Compound & Case & Method & Remark & ΔE$_{TS}$ (vs. separated reactants) [eV] & Activation energy from the adsorbed state [eV] & TS energy on the inhibited surface relative to that on the uninhibited surface, each at its best site [eV] & Energy of the adsorbed products relative to the separated reactants [eV] & E(separated products) − E(separated reactants) [eV] \\
\hline
methyl-functionalized amorphous SiO$_{2}$ (model of SiOCH) with 2.8 Si-CH$_{3}$/nm² and 1.4 OH/nm² & reaction Ru(tmm)(CO)3 → Ru(tmm)(CO)2* + CO (Ru(tmm)(CO)3 = tricarbonyl(trimethylenemethane)ruthenium) at a full inhibitor layer of (dimethylamino)dimethyl(octyl)silane (bound by SiMe2(nOct)(NMe2) + H* → SiC10H23* + C2H7N; 0.7 per nm²), 1.45 nm² cell & rev-vdW-DF2//r2SCAN+rVV10 & not checked against measurements; one patch of a glass that a learned potential made; the slab may have a lower form & 1.54 & 2.03 & 0.33 & 1.23 & 1.43 \\